We ran PBE on tin nitride (Sn3N4) [I-43d] (remark: doubtful: the gap is so narrow that the bands may be inverted) and found that its reciprocal of the direction-averaged inverse hole effective mass is 1.933 m_0. When C1 Si1 [P63/mmc] is calculated with LDA, the reciprocal of the direction-averaged inverse hole effective mass is 0.584 m_0. Measurements on C1 Si1 (α, hexagonal, P63mc) find a hole mass of 1 m_e.